DFT results

formula & symmetry & case & functional & hole effective mass (harmonic mean over directions) [m_0] \\
\hline
2H-WSSe & P6$_{3}$mc, no. 186 & (0001) plane strained biaxially by +1% & DFT (r2SCAN) & 0.637 \\
ordered W$_{0.75}$Mo$_{0.25}$Se$_{2}$ & P$\bar{6}$m2, no. 187 & lattice fixed to that of W$_{3}$MoS$_{8}$ & rev-vdW-DF2 & 0.887 \\